First-principles data

HSEsol run on CuAu-ordered InAlAs2 (No. 115) finished: volume = 25 Å³ per atom
r2SCAN meta-GGA run on VAu4 (No. 87) finished: bulk modulus = 147 GPa
r2SCAN meta-GGA run on Ag2SnSeS2 (Cc), carriers: holes, per-atom: 0.1 finished: superconducting temperature with 0.1 holes per atom in r2SCAN = 0.3 K, superconducting temperature by anisotropic theory with 0.1 holes per atom in r2SCAN = 0.3 K, electron-phonon coupling λ with 0.1 holes per atom in r2SCAN = 0.40, logarithmic mean energy of the phonons that couple with 0.1 holes per atom in r2SCAN = 7.6 meV
r2SCAN meta-GGA run on Sr5Ta2O10 (Cmc21), (001) surface finished: surface energy = 0.7 J/m²
r²SCANh run on CuAlSeS (I212121) finished: calculated band gap = 2.6 eV
r²SCAN, for the best-conducting or the mean polarisation run on NaB6 (Pm-3m), wavelength: 1240, thickness: 10 finished: energy of the lowest plasmon for the best-conducting or the mean polarisation = 2.26 eV
HSE06 hybrid DFT run on In5SnSb3Te (P1) (remark: without spin-orbit coupling) finished: calculated band gap = 0.2 eV
r2SCAN meta-GGA run on barium uranate(IV) (No. 62) finished: formation energy = -3.4 eV per atom; vs expt.: BaUO3 (perovskite): formation enthalpy = -3.503 eV/atom (298 K)
r²SCAN0, of the electrons alone, at long wavelengths run on CF-type calcium monoaluminate finished: birefringence = 0.010, refractive index = 1.771; vs expt.: CaAl2O4 (P21/c): size of the birefringence = 0.02 (single crystal, at 589 nm), refractive index = 1.643 (at 589 nm)
r²SCAN+rVV10 run on YZrN2 (R-3m) finished: formation energy = -2.1 eV per atom
a fit to the RPA's screening (on r²SCAN's bands) run on NaAlP2S6 (No. 43) finished: inverse range of the screening = 1.21 Å⁻¹
PBEsol+U+V (U and V by linear response) run on Ni34Re3O40 (No. 139), element: Re finished: largest moment of an atom by PBEsol+U+V = 1.69 μB
r²SCAN with independent particles and HSE06's gap, at 589 nm run on HfGeO4 (I41/a) finished: birefringence at 589 nm, if that lies below the direct gap = 0.051, refractive index at 589 nm, if that lies below the direct gap = 2.03
r2SCAN meta-GGA run on Zr3VFe8 (No. 160) finished: largest atomic moment = 2.51 μB, magnetisation = 0.89 T, size of the spin polarisation at Fermi level = 25 %, lead of parallel spins over the best other order = -50 meV per magnetic atom
r2SCAN meta-GGA run on Zr2Ni2Pd (No. 127) finished: London penetration depth without defects in r2SCAN, with any correction for spin-orbit coupling = 65 nm, coherence length without defects in r2SCAN, with any correction for spin-orbit coupling = 1101 nm, product of λ and the phonons' mean square energy in r2SCAN, with any correction for spin-orbit coupling = 121 meV², logarithmic mean energy of the phonons that couple in r2SCAN, with any correction for spin-orbit coupling = 14.3 meV
r2SCAN meta-GGA run on Ho6RuO12 (No. 148) (remark: 4f moments left out; the magnetic order is undecided) finished: largest atomic moment = 1.11 μB, magnetisation = 0.09 T, lead of parallel spins over the best other order = 1 meV per magnetic atom
HSE06 hybrid DFT run on Ca3Al3TaSi2O14 (P321) finished: magnetic moment = 0.0 μB per atom
r²SCAN+rVV10 run on Sr2Au3Bi (No. 69) finished: density = 9.94 g/cm³, energy above competing phases = 39 meV/atom, cohesive energy = 3.70 eV/atom, states at Fermi level = 0.30 per eV per atom
r²SCAN+rVV10 run on Nb6MoRu (103) (No. 139) finished: surface energy = 3.1 J/m²
r²SCAN+rVV10 run on Dy2(CN2)NCl (Cmmm) (remark: 4f moments left out) finished: magnetic moment = 0.0 μB per atom
r2SCAN meta-GGA run on Ca5Al2 (No. 72) finished: formation energy = -0.2 eV per atom
HSE06 hybrid DFT run on CsSbSe2 (P21/c) finished: calculated band gap = 1.9 eV
r2SCAN meta-GGA run on Mg2CdIn5 (Pbam), (201) surface finished: work function = 3.9 eV
r2SCAN meta-GGA run on Sc5GeS5 (No. 12) finished: formation energy = -2.0 eV per atom